Zr3Mo (Immm) / PET-MAD-S 1.6 (machine-learned potential) / lowest Γ-point phonon frequency excluding acoustic modes (imaginary reported as negative): 77.99 cm⁻¹
cubic Sr2RuBO6 (Fm-3m) / r2SCAN meta-GGA (remark: not the ground state) / lowest Γ-point phonon frequency excluding acoustic modes (imaginary reported as negative): -650.5 cm⁻¹
rhombohedral Cd2Mn3SSe4 (R3m), on the lattice of Cd2Zn3SSe4 / r2SCAN meta-GGA / lowest Γ-point phonon frequency excluding acoustic modes (imaginary reported as negative): 19.82 cm⁻¹
tetragonal ordered Cd0.75Zn0.25Pt (I4/mmm) / PET-OMAD-S (machine-learned potential) / lowest Γ-point phonon frequency excluding acoustic modes (imaginary reported as negative): 68.60 cm⁻¹
ScZn2NiB (P4/mmm) / SevenNet-0 (machine-learned potential) / lowest Γ-point phonon frequency excluding acoustic modes (imaginary reported as negative): -198.7 cm⁻¹
monoclinic ordered Cd2Sn0.5Ge0.5O4 (C2/m) / r2SCAN meta-GGA / lowest Γ-point phonon frequency excluding acoustic modes (imaginary reported as negative): 63.37 cm⁻¹
tetragonal ZrTiAg (I4mm), +2% uniaxial strain along [100] / PET-OMat-S (machine-learned potential) / lowest Γ-point phonon frequency excluding acoustic modes (imaginary reported as negative): 115.9 cm⁻¹
monoclinic WInO4 (P2_1/c), -3.6% uniaxial strain along [100], other dimensions held / DFT (PBEsol) / lowest Γ-point phonon frequency excluding acoustic modes (imaginary reported as negative): 84.72 cm⁻¹
rhombohedral CdAt2 (R-3m), at 0.5 GPa / r2SCAN+D3(BJ) / lowest Γ-point phonon frequency excluding acoustic modes (imaginary reported as negative): 39.98 cm⁻¹
trigonal CaSiTeO6 (P312) / DFT (PBEsol) / lowest Γ-point phonon frequency excluding acoustic modes (imaginary reported as negative): 188.2 cm⁻¹ / average high-frequency dielectric constant: 3.516 / Tr(κ_L)/3 at room temperature: 11.66 W/(m K) / 300 K lattice thermal conductivity (LTC) transverse to the c axis: 14.84 W/(m K) / Tr(κ_L)/3 at room temperature with zero isotopic mass variance: 11.90 W/(m K) / static refractive index n(0) averaged over directions: 1.875
tetragonal YMn2Ga2 (I4/mmm) / DFT (PBEsol) (remark: not the ground state) / lowest Γ-point phonon frequency excluding acoustic modes (imaginary reported as negative): 130.6 cm⁻¹
orthorhombic Zr2RhP (Amm2) / PET-OMat-S (machine-learned potential) / lowest Γ-point phonon frequency excluding acoustic modes (imaginary reported as negative): 123.1 cm⁻¹